Calculated properties

| crystal | symmetry | system | functional | remark | result |
|---|---|---|---|---|---|
| OH on Se's site in free-standing monolayer SnSe (puckered) | - | - | r2SCAN+rVV10 | - | most stable charge with Fermi level in mid gap 1 e |
| Cu | #225 | brittle cleavage along a (100) sheet of Si solutes occupying Cu lattice sites, 3.92 Si per nm² or 1 per 4 primitive cells of the plane, neutral cell, cut between atomic planes 1.79 Å apart | r2SCAN+rVV10 on r2SCAN geometries | the same calculation in r2SCAN missed its lab check | change in the relaxed work of separation per Si atom (its segregation energy from the crystal to the new surface, negative if it embrittles) -0.33 eV; relative change in the relaxed work of separation (from the pure crystal's) -5.1 % |
| short-circuited Pt(111)/Hf₀.₅Zr₀.₅O₂(111)/Pt(111) capacitor with the film in the ferroelectric Pca2_1 phase | - | 6 cation planes thick, ordered alloy, fcc Pt strained to fit the film, abrupt single-domain model, polarization counted from cubic fluorite, with Si in place of all the outermost cations at its top interface, polarized toward the top interface | r2SCAN+rVV10 | the same calculation in HSE06 missed its lab check; an electrode reconstructed; rough, as the potential in the film isn't linear | electron barrier (interface that the polarization points away from) 2.22 eV; electron barrier (interface that the polarization points toward) 1.83 eV; hole barrier (interface that the polarization points away from) 2.31 eV; hole barrier (interface that the polarization points toward) 2.71 eV |
| amorphous In-Ga-Zn-O (In:Ga:Zn = 3:1:2) | - | In atom (bonded to 6 O; 3.91 Å from the defect) at two interstitial H from a split H2 (charge 0; as one H on metal and a hydroxyl; the metals nearest to either H are Zn at 1.6 Å, Zn at 1.9 Å, Ga at 2.3 Å, Zn at 2.5 Å and In at 2.7 Å) | LAK on r2SCAN geometries | such values missed their lab check, which had only other elements; a learned potential made the glass; includes a lasting rearrangement of the glass | quadrupole coupling C_Q of ¹¹⁵In 177 MHz |
| the aqueous oxidation of the Ge-Si bond of Ge(SiH3)(OH)F-SiH3 (a cluster model of SiGe) by peracetic acid | - | 3 further explicit waters, etchant at 1 mol/L, multistep oxidation | r2SCAN-D4/SMD//B3LYP-D4 | this method missed its lab check | Gibbs energy of the reactant complex relative to the separated reactants (25 °C) 13.9 kJ/mol; Gibbs energy of the first transition state relative to the separated reactants (Si-O forms and 3 H transfers, 25 °C) 50.6 kJ/mol; Gibbs energy of the intermediate relative to the separated reactants (with the bond whole, 25 °C) 44.5 kJ/mol; Gibbs energy of the second transition state relative to the separated reactants (Ge-O forms, Ge-Si breaks, O-O breaks and 2 H transfers, 25 °C) 51.8 kJ/mol; Gibbs energy of the product complex relative to the separated reactants (25 °C) -436.1 kJ/mol |
| the reaction Al(N(CH3)2)Cl* → AlCl* + N(CH3)2* on Al/Cu-terminated θ-CuAl2(101) | - | - | harmonic transition-state theory on r2SCAN+rVV10//rev-vdW-DF2 | the same calculation in rev-vdW-DF2 missed its lab check on barriers | log10 of the forward rate constant in s⁻¹ (200 °C) 4.0; log10 of the forward rate constant in s⁻¹ (300 °C) 5.6; log10 of the forward rate constant in s⁻¹ (400 °C) 6.8; log10 of the backward rate constant in s⁻¹ (300 °C, per site at unit coverages) 6.5 |
| amorphous Ga-Zn mixed oxide with a molar Ga-to-Zn ratio of 1:2 | - | H atom (neighbours Zn at 1.62 Å (which has 3 O), Zn at 1.82 Å (4 O); nearest O at 2.60 and 2.67 Å) at an O vacancy holding one H (charge -1; as H on metal; the missing O was bonded to 4 Zn; nearest metals Zn at 1.8 Å, Zn at 1.8 Å, Zn at 2.0 Å, Zn at 2.2 Å and Ga at 3.1 Å) | r²SCAN | such values missed their lab check, which had only other elements; a learned potential made the glass; it may ionize in a larger cell; metals trap two of the electrons, and in HSE06 such forms are almost never as stable as charge +1 | quadrupole coupling C_Q of ²H 0.067 MHz; field-gradient asymmetry η 0.12 |
| gas-phase reaction Hf(CH3O)(MeCp)2(CH3) + Si(NH2)4 → Hf(CH3O)(MeCp)(CH3)(NH2) + Si(NH2)3(cyclo[C(CH3)CHCHCHCH]) | - | second reactant: a molecular model of an amino group; surface modeled: silicon nitride | PBE0-D3(BJ)//ωB97X-D3(BJ) | not checked against measurements; the saddle lies below the separated products; another of the model's groups binds in the highest saddle, which may lie too low | activation enthalpy at 298 K (from separated reactants, singlet path) 111.9 kJ/mol |
| clean RuAl(110) surface | - | ordered monolayer of the phosphonic acid C2H7O3P (R-PO(OH)2 → RPO3H* + ½ H2, R = ethyl), 3.99 molecules per nm², 1 per cell | BEEF-vdW on rev-vdW-DF2 geometries | this kind of calculation missed its lab check; r2SCAN+rVV10's magnetism here may be an artefact; such changes were mostly too negative | change in work function on coating -1.06 eV |
| pristine molybdenum (110) substrate | - | surface Mo atom (bonded to 10 Mo, and to C and Ru of the adsorbate; level with the adsorbate-free surface's top heavy atom) beside intact adsorbed (2,4-dimethylpentadienyl)(ethylcyclopentadienyl)ruthenium, coverage 0.89 per nm² | RPBE ΔSCF on r2SCAN+rVV10 geometries | its lab check passed, but had no case like this; partly dissociated, with a bond stretched by over 18% | core-level Mo 3d5/2 binding energy (from the Fermi level, calibrated to one measured line) 227.79 eV; core-level Mo 3d5/2 binding-energy shift (relative to the substrate's own line) -0.11 eV |
| 4H-SiC | P63mc | Cd on Si's site, 4H polytype, charge 0, spin 1, on the hexagonal site of Si, about Cs symmetry, nucleus: Si with 4 C at 1.86 to 1.89 Å, 1.86 Å from the atom with the most spin | DD-PBE0 on HSE06 geometries | - | net spin on the atom (in its Voronoi cell) 0.010 electrons |
| diamond-cubic Ge | - | V_{Ge}-In_{Ge} pair, net spin 1 μB at charge 0 and 0 μB at charge -1 | HISS | it has rearranged away from the named sites; the spin is unsure; such values missed their lab check | emission width at 0 K (electron capture at charge 0) 0.05 eV; emission width at 0 K (hole capture at charge -1) 0.05 eV |
| the gas-phase ion-pair formation e⁻ + SnMe2(tBu) → SnMe(tBu)⁺ + CH3⁻ + e⁻ | - | - | CCSD(T)//ωB97X-D3(BJ) | not checked against measurements | thermochemical threshold energy at 0 K 8.94 eV |
| CH₃CH(CH₂)CH₃-precovered (3.6 nm⁻²), Al-terminated Al₃Ti(110) with adsorbed TiI₄ | - | 1.4 nm² cell | rev-vdW-DF2 | it may split as it lands | longest Ti-I bond length within the adsorbate 2.61 Å |
| Ti2CN | I41/amd | Sc migration by the vacancy mechanism, an ordered alloy, on Ti's site, paired with a vacancy of Ti | PBEsol on r2SCAN geometries | not checked against measurements; activation energies built on it missed their lab check | migration barrier (in all three dimensions) 4.62 eV; top of the highest hop in which the guest moves (above the lowest guest-vacancy pair) 4.44 eV |
| anatase TiO2 with 4 Mg for Ti and 8 Sb for Ti in 12 formula units | - | lowest arrangement found, stress-free, space group Cm | r2SCAN+rVV10 | not checked against measurements | mean bond length of Sb 1.984 Å; shortest bond of Sb 1.886 Å; effective coordination number of Sb 5.9; largest displacement of Sb from its ideal site 0.09 Å; mean bond length of Mg 2.053 Å; shortest bond of Mg 1.952 Å |
| amorphous In-Ga-Zn oxide (In:Ga:Zn = 1:3:6) | - | In atom (bonded to 5 O; 3.17 Å from the defect) at an O vacancy holding two H (charge +2; as one H on metal and a hydroxyl; the missing O was bonded to 3 In and 1 Zn; nearest metals In at 2.2 Å, In at 2.4 Å, Zn at 2.5 Å, In at 3.1 Å and In at 3.2 Å) | HSE06 on r2SCAN geometries | such values missed their lab check, which had only other elements; a learned potential made the glass | quadrupole coupling C_Q of ¹¹⁵In -140 MHz |
| Si(110), with one H on each top Si atom | - | surface Si atom (bonded to 2 H and 2 Si; 0.2 Å above the adsorbate-free surface's top heavy atom) beside reacted ClF3 (split into Cl (on Si) and 3 × F (on Si)), coverage 0.80 per nm² | PBEsol ΔSCF on r2SCAN+rVV10 geometries | other products may be lower | core-level Si 2p3/2 binding energy (from the vacuum level of the adsorbate-free surface, calibrated to one measured line) 104.18 eV; core-level Si 2p3/2 binding-energy shift (relative to the substrate's own line) 0.16 eV |
| Cl-covered Si₀.₅Ge₀.₅(100) surface (2×1, 1 Cl on each dimer atom) | - | etch step (*Si)2SiCl2 → the surface without it + SiCl2(g) (SiCl2 leaving; once the site has reacted with 1 HCl), at the Si that starts bonded to Cl at 2.06, Cl at 2.07, Si at 2.36 and Si at 2.38 Å, whose 2.36 Å bond breaks, whose 2.38 Å bond breaks, 1.22 nm² cell | transition-state theory on rev-vdW-DF2//r2SCAN+rVV10 | r2SCAN+rVV10 missed its lab check on barriers; a lower path may exist; includes the strain of a crowded layer; one random arrangement of the alloy; other bonds change too; the products lie above the transition state | log10 of the rate constant of crossing the barrier in s⁻¹ (25 °C) -17.6; log10 of the rate constant of crossing the barrier in s⁻¹ (250 °C) -4.1; log10 of the rate constant of crossing the barrier in s⁻¹ (600 °C) 3.0 |
| clean CoSi₂(111) with the surface stacking sequence Si/Co/Si | - | surface Si atom (bonded to 4 Co and 2 Si, and to Ru of the adsorbate; 1.5 Å below the adsorbate-free surface's top heavy atom) beside reacted RuO4 (split into O3Ru (on Co and Si) and O (on Co and Si)), coverage 0.91 per nm² | PBEsol ΔSCF on r2SCAN+rVV10 geometries | its lab check passed, but had no case like this; other products may be lower | core-level Si 2p3/2 binding energy (from the Fermi level, calibrated to one measured line) 99.75 eV; core-level Si 2p3/2 binding-energy shift (relative to the substrate's own line) 0.17 eV |
| amorphous In-Zn mixed oxide with a molar In-to-Zn ratio of 2:1 | - | O atom (bonded to 3 In and 1 Zn; 3.34 Å from the defect) at an O vacancy with one H 2.8 Å away (charge -1; as H on metal; the missing O was bonded to 3 In; the metals nearest to the vacant site are In at 1.4 Å, Zn at 2.0 Å, Zn at 2.4 Å, In at 2.5 Å and Zn at 3.2 Å) | LAK on r2SCAN geometries | such values missed their lab check; a learned potential made the glass; the structure isn't a minimum in HSE06; it may ionize in a larger cell; metals trap two of the electrons, and in HSE06 such forms are almost never as stable as charge +1 | quadrupole coupling C_Q of ¹⁷O 1.94 MHz |
| oxygen interstitial (O_i) in the vicinity of the monolayer MoS₂/a-SiO₂ interface | - | 0.2 Å into the monolayer MoS2 from interface 1, bonded to 1 S at charge 0, bonded to 1 S at charge -2 | r2SCAN+rVV10 | one site in one model; includes a wider rearrangement of the stack; not converged with the cell's size; a charge may be bound only by the small cell; the same calculation in HSE06 missed its lab check | effective correlation energy U (charge -1) 0.12 eV |
| gas-phase ligand exchange between WCl₆ and GeH₄ to form WHCl₅ and GeH₃Cl | - | - | ωB97X-D3(BJ) | - | activation entropy at 298 K and 1 bar (from separated reactants, singlet path) -129.6 J/(mol K); zero-point contribution to the activation enthalpy (from separated reactants, singlet path) 7.7 kJ/mol |
| MoH2Cp2 adsorbed on Si-terminated tetragonal MoSi2(112) precovered with 7.3 H per nm² | - | 1.65 nm² cell | r2SCAN+rVV10//rev-vdW-DF2 | the same calculation in rev-vdW-DF2 missed its lab check on clean surfaces; the surface itself rearranges | adsorption energy (negative if bound) -1.56 eV |